Calculated properties

ωB97M-V//r²SCAN+rVV10 with a CCSD(T) cluster correction predicts that the etch step (*N)2(*NH)Si(NH2) + HF(g) → (*N)2SiF(NH2)···*NH2 (HF adding across the Si-N back bond (to *NH), with a neighbouring group of the surface as the proton's relay) on β-phase Si₃N₄(0001) with mixed surface termination, 6.0 NH₂ plus 6.0 NH per nm² (1.50 nm² cell) (remark: r2SCAN+rVV10 missed its lab check on barriers) has an activation energy E_a, referenced to the adsorbed state of 1.39 eV, an apparent activation barrier relative to the separated reactants of 0.75 eV and a reverse barrier of 0.34 eV. r²SCAN+rVV10 gives the reaction TiCl4 → TiCl3* + Cl* on a-HfO₂ with a surface OH coverage of 6.7 per nm² (1.19 nm² cell) (remark: this method missed its lab check on barriers; a lower path may exist; a proton moves first, over the path's highest saddle; includes a surface proton's move; one patch of a glass that a learned potential made; other bonds change too; the adsorbed molecule has a nearly broken bond) an activation energy E_a referenced to the adsorbed state of 0.57 eV. HSE06-D3(BJ)//r²SCAN+rVV10 predicts that the reaction OH* + BuSH → SBu* + H2O (BuSH = butanethiol) on Cu₂O(100) slab with 5.6 bridge-bonded OH per nm² (native Cu oxide model) (1.43 nm² cell) (remark: r2SCAN+rVV10 missed its lab check on barriers) has an activation energy E_a referenced to the adsorbed state of 0.65 eV and a ΔE_TS (vs. separated reactants) of -0.21 eV. HSE06-D3(BJ)//r²SCAN+rVV10 predicts that the reaction O-H* + SiPh(OMe)3 → O-SiPh(OMe)2* + MeOH (first ligand exchange) on OH-terminated amorphous SiO₂ (4.1 OH/nm²) (1.45 nm² cell) (remark: r2SCAN+rVV10 missed its lab check on barriers; one patch of a glass that a learned potential made) has an E_a (relative to the adsorbed state) of 1.47 eV, a relative energy of the transition state (zero = separated reactants) of -0.17 eV, a reverse activation barrier measured from the adsorbed final state of 1.32 eV and a max(E_j − E_i) over all states i and later states j of the reaction path, including the desorbed state of 1.47 eV.